Simulation summary

PbCuO2 (Cmmm)
functional: r²SCAN
density of states within about 0.2 eV of the Fermi level: 0.344 states/eV per atom